Computed values

monoclinic HfPtTe4 (P2/m) was studied in rev-vdW-DF2, where its average distance from the Te site to its 3 nearest neighbors equals 2.816 Å.

Within PBE+D3(BJ), monoclinic TiPtTe4 (P2/m) is found to have an average distance from the Te site to its 3 nearest neighbors of 2.738 Å.

Within PBE+D3(BJ), monoclinic InTe (C2/m) is found to have an average distance from the Te site to its 3 nearest neighbors of 2.920 Å.

monoclinic TaSnTe4 (P2/m) was studied in PBE+D3(BJ), where its average distance from the Te site to its 3 nearest neighbors equals 2.898 Å.